We ran PET-OMAD-S (machine-learned potential) on a 2D slab of Hf3GeSe6S2 (remark: doubtful: the cell and its end members may not have kept one structure) and found that its energy of mixing from Ge2Se3S and Hf2Se3S as such sheets is 24.50 meV/atom.